{"formula": "phosphorus at a Σ19 [1-10](116) symmetrical tilt grain boundary in body-centered cubic molybdenum", "case": "on Mo sites, solute coverage 1.63 atoms/nm²", "xc": "r2SCAN meta-GGA", "d_min(P-Mo) [Å]": 2.47, "Bader charge of the P solute [e]": -1.20, "Δδn (normal expansion, relative to clean GB) [Å]": -0.15}